Calculated properties

At the PBEsol on HSE06 geometries level, a Si dangling bond (backed by three Si, a centre of the Pb family) (charge +1; 1.2 Å into the Si from the interface; nearest its centre are Si at 0.0 Å, Si at 2.3 Å and Si at 2.3 Å) in a stack of SiO₂/Si(111) interface (remark: atoms' shifts narrowly missed their lab check; one small model of the interface) shows a defect-induced Si 2p BE shift in the initial-state approximation (one atom, 0.0 Å from the defect center) of 1.35 eV, a change in Si 2p binding energy on introducing the defect (initial-state model, 3-atom average at 2.3 Å from the defect centre) of 0.58 eV, a defect-induced Si 2p BE shift in the initial-state approximation (one atom, 3.4 Å from the defect center) of 0.47 eV, a change in Si 2p binding energy on introducing the defect (initial-state model, 2-atom average at 3.5 Å from the defect centre) of 0.46 eV, a defect-induced Si 2p BE shift in the initial-state approximation (one atom, 3.8 Å from the defect center) of 0.37 eV and a change in Si 2p binding energy on introducing the defect (initial-state model, 4-atom average at 3.9 Å from the defect centre) of 0.38 eV.